Computed values

## Si–O bond cleavage in SiF3-OSiH3 (a cluster model of SiO2) by OH⁻ in aqueous solution, associative attack at 1 molar etchant, with 4 more water molecules included explicitly
LC-ωPBE-D3(BJ)/SMD//B3LYP-D4 results
remark: this method missed its lab check
Gibbs energy at 25 °C of the fifth transition state, in which the silicon–oxygen bond breaks, measured from the separate reactants: -25.0 kJ/mol
ΔGPC relative to isolated reactants (T = 25 °C): -65.7 kJ/mol

## aqueous Si-N bond scission in Si(NH2)3-NHSi(OH)3 (a cluster representing silicon nitride) by HF in the presence of H3O⁺, reactants plus 3 explicit H2O, preformed etchant complex conc. 1 M, associative mechanism
LC-ωPBE-D3(BJ)/SMD//B3LYP-D4 results
remark: this method missed its lab check
G_rel (TS5, H transfer, 25 °C, zero at separated reactants): -126.5 kJ/mol
free-energy difference at 25 °C (fifth intermediate, an adduct, minus separated reactants): -150.2 kJ/mol
free energy of the sixth intermediate, an adduct, with respect to the isolated reactants at 25 °C: -135.4 kJ/mol
free energy of the seventh TS referenced to infinitely separated reactants (Si–N breaks) at 25 °C: -104.1 kJ/mol